DFT results

crystal & system & theory & remark & initial-state Zn 1s binding-energy shift (relative to its element's mean in the defect-free film) [eV] & initial-state Zn 1s binding-energy shift (relative to the same atom without the defect) [eV] \\
\hline
amorphous InGaZnO4 of low density (5.53 g/cm³) & Zn atom (bonded to 4 O; 3.89 Å from the defect) at an O vacancy (charge 0; the missing O was bonded to 2 In and 1 Ga; nearest metals In at 1.9 Å, In at 2.0 Å, Ga at 2.9 Å, Zn at 3.9 Å and Zn at 4.0 Å) & DFT-r2SCAN & not checked against measurements; a learned potential made the glass; with the core hole its sign may differ & -0.44 & -0.13 \\